DFT results

Within optB88-vdW//rev-vdW-DF2, the elementary step SiH2I2* → SiHI2* + H* on the Co/Si-terminated CoSi(100) surface precovered by 2.6 acac nm⁻² (1.56 nm² cell, acac: acetylacetonate) (remark: not checked against measurements; it may split as it lands) is found to have a reaction energy with each species adsorbed separately of -0.15 eV. the reaction BH3* + I* → BH2* + HI* on Mo(110) precovered with 6.2 I per nm² (1.12 nm² cell) was studied in optB88-vdW//rev-vdW-DF2 (remark: not checked against measurements), where its reaction energy with each species adsorbed separately equals 1.79 eV. the reaction CH3CH2CH3* → CH3CH2CH2* + H* on Si-terminated ZrSi2(021) (axes c < a < b) was studied in RPBE//rev-vdW-DF2 (remark: not checked against measurements), where its reaction energy with each species adsorbed separately equals -0.47 eV. Within rev-vdW-DF2, chd ligand loss on Ir(100) (IrO(chd)* → IrO* + chd*) (chd: 1,3-cyclohexadiene) (remark: this method puts whole depositions too far uphill) is found to have a reaction energy with each species adsorbed separately of -1.20 eV. The etch step (*Ge)(*GeH)2GeH + F(g) → (*Ge)(*GeH)2Ge• + HF(g) (F• taking H) on Ge(110) with one H bonded to every outermost Ge atom (1.36 nm² cell) was studied in RPBE//r2SCAN+rVV10 (remark: not checked against measurements), where its net reaction energy including product desorption, relative to the separated reactants equals -3.03 eV, its reaction energy with products still adsorbed, relative to the separated reactants equals -3.07 eV and its energy to desorb the gaseous product equals 0.04 eV. Within optB88-vdW//rev-vdW-DF2, the reaction CNH* → CN* + H* on Al-terminated D023-ZrAl3(110) (remark: not checked against measurements) is found to have a reaction energy with each species adsorbed separately of -0.37 eV. The etch step (*O)SiF3 + HF(g) + NH3(g) → *OH + NH3(g) + SiF4(g) (HF breaking the last Si-O back bond, with NH3 as the proton's relay; once the site has reacted with 1 HF) on amorphous SiO2 with an OH coverage of 4.1 nm⁻² (at a site where one Si atom starts bonded to F at 1.56, F at 1.57, F at 1.57, O at 1.59 Å, 1.45 nm² cell) was studied in RPBE//r2SCAN+rVV10 (remark: not checked against measurements; one patch of a glass that a learned potential made; one site of one small amorphous model; the surface is metastable, as it has a lower form), where its net reaction energy including product desorption, relative to the separated reactants equals -0.40 eV and its energy of reaction at the most favorable site found, from isolated reactants to desorbed products equals -0.55 eV. The etch step (*Si)2(*SiCl)GeCl + Cl(g) → (*Si)(*SiCl)GeCl2 + *Si• (Cl• breaking the Ge-Si back bond, from the Ge side) on Si0.5Ge0.5(100)-(2×1), with one Cl on each dimer atom (at a site where one Ge atom starts bonded to Cl at 2.16, Si at 2.40, Si at 2.41, Si at 2.46 Å, 1.22 nm² cell) was studied in HSE06-D3(BJ)//r2SCAN+rVV10 (remark: not checked against measurements; its electronic state is in doubt; one random arrangement of the alloy; without the halogen atom's spin-orbit coupling), where its E(product) − E(separated reactants) equals -1.22 eV.